First-principles data

crystal & case & functional & remark & result \\
\hline
non-crystalline In–Ga–Zn oxide with [In]:[Ga]:[Zn] = 2:2:1 & O atom (neighbours Ga at 1.93 Å (which has 6 O), In at 2.14 Å (6 O), In at 2.17 Å (5 O), In at 2.27 Å (6 O); 2.45 Å from the defect) at interstitial H (charge -1; as H on metal; nearest metals Zn at 1.9 Å, In at 1.9 Å, In at 2.1 Å, In at 3.2 Å and In at 3.3 Å) & HSE06 ΔSCF on r2SCAN geometries & not checked against measurements; a learned potential made the glass; usually not the lowest form at this charge; without the cell's charged background, about 0.2 eV higher per unit of positive charge & XPS chemical shift ΔE$_b$ of the O 1s level relative to its mean in the defect-free film -0.50 eV \\
monoclinic Hf$_{0.5}$Zr$_{0.5}$O$_2$, space group P21/c, doped with aluminum (12.5% of cation sites) and containing 3.12% compensating oxygen vacancies & +2% biaxial strain relative to the polar phase's (001) plane, lowest-energy orientation for this phase, one Hf$_{14}$Zr$_{14}$Al$_4$O$_{62}$ SQS cell & r2SCAN+rVV10 & not checked against measurements & average low-frequency dielectric constant at constant strain 17.9; ε$_r$,⊥ (static, clamped), long axis and twofold axis in the film's plane 19.2; average high-frequency dielectric constant ε$_∞$ 4.52; lowest principal static κ at fixed strain 15.7; intermediate principal clamped static permittivity ε^S 18.4; largest principal static dielectric constant at fixed strain 19.7 \\
clean In$_{0.5}$Ga$_{0.5}$As(110) & etch step *AsH2 + *AsH → *As + AsH3(g) (AsH3 forming from AsH2 and a neighbouring AsH; once the site has reacted with 3 HF), surface area of 1.46 nm² per cell & HSE06-D3(BJ)//r2SCAN+rVV10 & not checked against measurements; a better way to the gas may need less; a higher saddle may lie on the way; the alloy is an ordered stand-in; the initial surface may have a lower form; the saddle covers only a later part of the step & overall activation barrier including product desorption (maximum energy increase from any state to a subsequent one) 1.79 eV \\
baddeleyite-type hafnium oxide & (N$_{O}$ + Si$_{Hf}$) complex, ground-state configuration in each charge state & DD-r2SCAN & not checked against measurements & transition level ε(+3/+2) measured from the VBM 2.42 eV; rate of change with pressure of E$_T$ − E$_V$ for the (+3/+2) level 29 meV/GPa; ∂(E$_{CBM}$ − ε(+3/+2))/∂P -22 meV/GPa \\
gaseous CoCl2(SMe2) & - & ωB97M-V//PBE0-D3(BJ) & - & spin-state splitting E$_{BS}$-doublet − E$_{quartet}$ 73.3 kJ/mol \\
monoclinic Hf$_{0.5}$Zr$_{0.5}$O$_2$, space group P21/c, doped with gallium (12.5% of cation sites) and containing 3.12% compensating oxygen vacancies & 0% biaxial strain relative to the polar phase's (001) plane, lowest-energy orientation for this phase, one Hf$_{14}$Zr$_{14}$Ga$_4$O$_{62}$ SQS cell & r2SCAN+rVV10 & - & mean Born charge of gallium 3.49 e; mean Born charge of hafnium 5.11 e; mean Born charge of zirconium 5.15 e; mean Born charge of oxygen -2.54 e \\
O adatom on H-terminated Ge(110), each top Ge atom bearing one H & adsorbate loading of 0.74 per nm² & HSE06-D3//r2SCAN+rVV10 & not checked against measurements; at best metastable, as a reacted form is lower in r2SCAN+rVV10; a bond of the surface opens & adsorption energy (negative if bound) -4.59 eV; energy of adsorption from half an isolated O$_2$ molecule -1.87 eV \\
beta-silicon nitride & (v$_{N}$ + v$_{Si}$) complex, 3-fold Si-coordinated N site, mean distance 1.73 Å, total magnetic moment 2 μB for q = +1 and 1 μB for q = 0 & DFT (r2SCAN) & such values missed their lab check & structural relaxation energy of the q = +1 state from the atomic positions of the q = 0 state 0.55 eV; Huang–Rhys factor on the q = +1 potential energy surface, starting from the q = 0 structure 9.0; effective harmonic phonon energy of the q = +1 potential energy curve in the +1/0 configuration coordinate diagram 46 meV; structural relaxation energy of the q = 0 state from the atomic positions of the q = +1 state 0.68 eV; Huang–Rhys factor on the q = 0 potential energy surface, starting from the q = +1 structure 12; effective harmonic phonon energy of the q = 0 potential energy curve in the +1/0 configuration coordinate diagram 48 meV \\